Computed values

CeGa (R-3m) | PET-OMat-S (machine-learned potential) | energy relative to the Cmcm phase 204.2 meV atom⁻¹
Ag2Ga2S5Zn (Cm, No. 8) | GGA-PBEsol | hole eff. mass (directional harmonic avg.) 0.732 m0
AlGa2N2P (Imm2, No. 44) | SevenNet-l3i5 (machine-learned potential) (remark: without LO-TO splitting) | maximum zone-center phonon frequency (no LO-TO splitting) 566 cm^-1
Bi2Sn3As6 (R3m) | MACE-MPA-0 (machine-learned potential) | formation enthalpy -0.02 eV/atom
Ca4Hf3O10 (I4/mmm, No. 139) | LAK | CBM effective mass 0.55 m0
Ag3La4Rh (Pmm2, No. 25), -0.75% biaxial strain in the (100) plane | HSE06 | volume per atom 27.8 Å³/atom
AuLiO4Sr2 (P4/mmm, No. 123), -1% biaxial strain in the (001) plane | HSE06 | cell length a 5.651 Å | c-axis lattice parameter 3.437 Å | theoretical density 6.703 g/cm^3 | mean nearest-neighbour distance 2.155 Å | shortest Li–X distance (X in the first shell) 2.002 Å | longest Li bond length in the first coordination shell 2.002 Å
CaLu2O4 (Fd-3m, No. 227) | HSE06 | computed minimum direct energy gap 5.500 eV
MgNi2O3 (Cmmm, No. 65) | PBEsol+DMFT | maximum PM-phase persistent d-shell moment 1.789 μ_B | max. instantaneous d moment 1.850 μ_B
ReS8TiV2 (Pmm2, No. 25), Pmm2 order with 0% unlike pairs | PET-OMat-S (machine-learned potential) (remark: doubtful: it includes the strain energy of another functional's geometry) | energy per atom referenced to the Pmm2-ordered phase with 57% unlike pairs -10.72 meV atom⁻¹
C3Cr2Hf2 (C2/m, No. 12) | GGA-PBEsol | formation enthalpy -0.61 eV/atom
BiCdKNaSbZn (P3m1, No. 156) | PET-OMAD-S (machine-learned potential) | volume per atom 29.0 Å³/atom
C10H6Cl2N2S2 (P-1, No. 2) | HSE06+D3 (remark: doubtful) | hole eff. mass (directional harmonic avg.) 6.944 m0
CuPd2V (Fmmm, No. 69) | GGA-PBEsol (remark: doubtful: it relaxed to a cell whose proportions differ from the given one's by over 8%) | DOS within ~0.4 eV of EF 0.786 states/eV per atom | maximum spin magnetic moment on a single atom 1.062 μ_B
F2H3NOPbS (P-1, No. 2), at 0.5 GPa | rVV10 | CBM effective mass 0.70 m0
rutile vanadium dioxide, +3% shear strain between [001] and [100] | HSE06 (remark: doubtful: the cells may be in different spin or electronic states, so their differences needn't come from the stated change) | computed energy band gap 1.51 eV [lab value: unstrained VO2 (monoclinic M): band gap = 0.7 eV (approximate, insulating low-temperature phase)]